Calculated properties

* InZn₄Ba₂Si₃ [No. 115]: r2SCAN mean atoms-in-molecules (AIM) basin volume for Ba 25.2 Å³, mean atoms-in-molecules (AIM) basin volume for Zn 17.2 Å³, mean atoms-in-molecules (AIM) basin volume for In 24.2 Å³, mean atoms-in-molecules (AIM) basin volume for Si 24.2 Å³
* Al₂BaSi₃O₄N₄ [No. 36]: r2SCAN mean atoms-in-molecules (AIM) basin volume for Ba 26.7 Å³, mean atoms-in-molecules (AIM) basin volume for Al 3.5 Å³, mean atoms-in-molecules (AIM) basin volume for Si 3.1 Å³, mean atoms-in-molecules (AIM) basin volume for O 17.0 Å³, mean atoms-in-molecules (AIM) basin volume for N 17.8 Å³
* Nb₄C₃As [No. 194]: r2SCAN mean atoms-in-molecules (AIM) basin volume for Nb 11.7 Å³, mean atoms-in-molecules (AIM) basin volume for C 11.8 Å³, mean atoms-in-molecules (AIM) basin volume for As 19.6 Å³
* filled skutterudite Os₄BaSb₁₂: r2SCAN mean atoms-in-molecules (AIM) basin volume for Ba 25.2 Å³, mean atoms-in-molecules (AIM) basin volume for Os 22.0 Å³, mean atoms-in-molecules (AIM) basin volume for Sb 25.2 Å³
* Ir₃RhNi₂ [No. 15]: r2SCAN mean atoms-in-molecules (AIM) basin volume for Ni 10.0 Å³, mean atoms-in-molecules (AIM) basin volume for Rh 13.3 Å³, mean atoms-in-molecules (AIM) basin volume for Ir 14.9 Å³
* Ni₃Co [No. 25]: r2SCAN mean atoms-in-molecules (AIM) basin volume for Co 10.4 Å³, mean atoms-in-molecules (AIM) basin volume for Ni 10.6 Å³
* SnPt₄Rh₄ [No. 139]: r2SCAN mean atoms-in-molecules (AIM) basin volume for Rh 14.2 Å³, mean atoms-in-molecules (AIM) basin volume for Pt 16.3 Å³, mean atoms-in-molecules (AIM) basin volume for Sn 13.0 Å³
* C14H18Br4GeN2 [Cmce]: r2SCAN+rVV10 mean atoms-in-molecules (AIM) basin volume for N 12.4 Å³, mean atoms-in-molecules (AIM) basin volume for H 6.2 Å³, mean atoms-in-molecules (AIM) basin volume for Ge 9.9 Å³, mean atoms-in-molecules (AIM) basin volume for C 10.1 Å³, mean atoms-in-molecules (AIM) basin volume for Br 35.9 Å³
* TaZr₃C₄ [No. 65]: r2SCAN mean atoms-in-molecules (AIM) basin volume for Zr 11.3 Å³, mean atoms-in-molecules (AIM) basin volume for Ta 11.4 Å³, mean atoms-in-molecules (AIM) basin volume for C 13.7 Å³
* Mn₆ScCa₂Si₆ [No. 139]: r2SCAN mean atoms-in-molecules (AIM) basin volume for Ca 13.0 Å³, mean atoms-in-molecules (AIM) basin volume for Sc 12.2 Å³, mean atoms-in-molecules (AIM) basin volume for Mn 14.1 Å³, mean atoms-in-molecules (AIM) basin volume for Si 21.5 Å³
* Tl₅Tb₃ [No. 63]: r2SCAN mean atoms-in-molecules (AIM) basin volume for Tb 19.9 Å³, mean atoms-in-molecules (AIM) basin volume for Tl 30.7 Å³
* TiCoGe2 [Pbam]: r2SCAN mean atoms-in-molecules (AIM) basin volume for Ti 10.4 Å³, mean atoms-in-molecules (AIM) basin volume for Co 12.0 Å³, mean atoms-in-molecules (AIM) basin volume for Ge 16.5 Å³
* TiTa4Ir5 [P4/mmm]: r2SCAN mean atoms-in-molecules (AIM) basin volume for Ti 8.5 Å³, mean atoms-in-molecules (AIM) basin volume for Ta 12.9 Å³, mean atoms-in-molecules (AIM) basin volume for Ir 19.2 Å³
* Ag3RhF7 [Cm]: r2SCAN mean atoms-in-molecules (AIM) basin volume for Ag 18.0 Å³, mean atoms-in-molecules (AIM) basin volume for Rh 11.4 Å³, mean atoms-in-molecules (AIM) basin volume for F 12.6 Å³
* GaPt₄Ge [No. 123]: r2SCAN mean atoms-in-molecules (AIM) basin volume for Pt 19.5 Å³, mean atoms-in-molecules (AIM) basin volume for Ga 9.7 Å³, mean atoms-in-molecules (AIM) basin volume for Ge 10.7 Å³
* Au₂MnCl₈ [No. 15]: r2SCAN+U+rVV10 mean atoms-in-molecules (AIM) basin volume for Mn 11.3 Å³, mean atoms-in-molecules (AIM) basin volume for Au 19.4 Å³, mean atoms-in-molecules (AIM) basin volume for Cl 28.3 Å³